LC-ωPBE-D3(BJ)/SMD//B3LYP-D4 predicts that the Hf-O cleavage reaction in the wet etch of Hf silicate by aqueous OH⁻ (model cluster HfF3-OSi(OH)3) (reactants plus 3 explicit H2O, etchant conc. 1 M, hydrolysis route) (remark: this method missed its lab check; the change with temperature is unreliable; the metal has fewer neighbors than in many solids, so may react far more easily than its film; the metal may hold too few waters; ωB97M-V's barriers on metals are below measured ones; forms with a further bridge, which can be much lower, were left out) has a log10 of the Eyring rate per bond in s⁻¹ (80 °C, 1 mol/L of etchant) of 5.5. r²SCAN predicts that a Sc atom occupying a Hf lattice site paired with a C atom occupying an O lattice site in HfO2 (space group Pca21) (charge +2, at a 3-fold site of O, C1 symmetry, local vibrational mode: the highest of 2) (remark: its lab check passed, but had no case like this) has a harmonic wavenumber of 1069 cm-1 and a harmonic wavenumber (¹³C in place of ¹²C at the defect's C) of 1041 cm-1. detailed balance with unit sticking on optB88-vdW//rev-vdW-DF2 gives cod adsorbed on Al/Cu-terminated η2-CuAl(001) (axes b < c < a) (cod: 1,5-cyclooctadiene) (remark: the same calculation in rev-vdW-DF2 missed its lab check on binding energies) a log10 of the desorption rate constant in s⁻¹ (200 °C) of 1.9, a log10 of the desorption rate constant in s⁻¹ (300 °C) of 4.7 and a log10 of the desorption rate constant in s⁻¹ (400 °C) of 6.6. HISS predicts that Cr in an interstitial position paired with C at a substitutional site in Si-I (total magnetization (μB): 5 for q = +1, 4 for q = 0, metastable minimum for q = +1) (remark: the pair isn't bound at some charges; the carrier changes its orbital on the way; a lower electronic state isn't ruled out; from an extrapolated curve; such barriers missed their lab check, and real ones can be far lower) has a classical capture barrier from the configuration-coordinate curves (electron capture at charge +1) of 0.06 eV. HSE06-D3(BJ)//r2SCAN+rVV10 gives the reaction N-SiH(NH2)(NMe2)* + NH3 → N-SiH(NH2)2* + HNMe2 (co-reactant's ligand exchange; following N-H* + SiH(NMe2)3 → N-SiH(NMe2)2* + HNMe2 and then N-SiH(NMe2)2* + NH3 → N-SiH(NH2)(NMe2)* + HNMe2; the grafted Si is bonded to one NH of the surface) on β-Si3N4(0001) with 6.0 NH2 and 6.0 NH per nm² (1.50 nm² cell) (remark: not checked against measurements) an adsorption energy before reaction (negative if bound) of -0.35 eV, a reaction energy (from the separated reactants to the separated products) of 0.16 eV, a reaction energy (from the separated reactants to the separated products, at the best site found) of 0.10 eV, a reaction energy (from the separated reactants to the adsorbed products, before desorption) of -0.23 eV and a desorption energy of the gaseous product of 0.39 eV. RPBE//rev-vdW-DF2 predicts that AlCl3 adsorbed on Al/Co-terminated CoAl(110) precovered with 3.3 PF3 per nm² (0.91 nm² cell) (remark: the same calculation in rev-vdW-DF2 missed its lab check on clean surfaces; an adsorbed state may be short-lived; it may split as it lands) has a change in adsorption energy from the clean surface (positive if weaker) of 0.73 eV. PW6B95-D3(BJ)//ωB97X-D3(BJ) predicts that the reactant complex of the gas-phase protolysis MoHCp2I + HI → MoCp2I2 + H2 (in the singlet electronic state) (remark: not checked against measurements) has an enthalpy at 298 K relative to the separated reactants of -22.0 kJ/mol. r²SCAN predicts that an N vacancy with added F near the HfO2/GaN(0001) interface (in the GaN, 1.5 Å away from interface 1 with HfO2, gallium face (0001)) (remark: one site in one model; the defect moves or rebonds away from this site; includes a wider rearrangement of the stack; not checked against measurements) has a binding energy (positive if bound) relative to interstitial F 5.1 Å into the GaN (Fermi level at the VBM of GaN) of 3.39 eV and a binding energy (positive if bound) relative to interstitial F 5.1 Å into the GaN (Fermi level at mid-gap of GaN) of 3.18 eV. r2SCAN with semicore states predicts that an In atom (bonded to 5 O at 2.05 to 2.19 Å) in amorphous In2O3 (a-In2O3) (melt-quench model no. 5, without defects) (remark: such values missed their lab check, which had only other elements; a learned potential made the glass) has a quadrupole coupling C_Q of ¹¹⁵In of 195 MHz. r²SCAN predicts that an In atom (bonded to 5 O; 2.08 Å from the defect) at an O vacancy (charge +2; the missing O was bonded to 3 In and 1 Ga; nearest metals In at 2.1 Å, Ga at 2.2 Å, In at 2.3 Å, In at 2.6 Å and Ga at 3.4 Å) in non-crystalline In-Ga oxide of metal composition In:Ga = 1:1 (remark: such values missed their lab check, which had only other elements; a learned potential made the glass) has a quadrupole coupling C_Q of ¹¹⁵In of 291 MHz and a field-gradient asymmetry η of 0.66. DD-RSH-CAM predicts that Co in an interstitial position in luzonite-type AlAs4Ga3 (alloy with an ordered atomic arrangement) (remark: a lower state may be missing; this method missed its lab check on levels) has a zero phonon line (electron capture at charge +2) of 1.54 eV, a relaxation energy (electron capture at charge +2) of 0.45 eV, an emission peak if radiative (electron capture at charge +2) of 1.09 eV and an emission width at 300 K (electron capture at charge +2) of 0.36 eV. B2GP-PLYP-D3(BJ)//ωB97X-D3(BJ) gives the gas-phase dissociative ionization e⁻ + Hf(OMe)4(NMe3) → Hf(OMe)3(NMe3)⁺ + OCH3 + 2 e⁻ (remark: not checked against measurements) a thermochemical threshold energy at 0 K of 8.98 eV.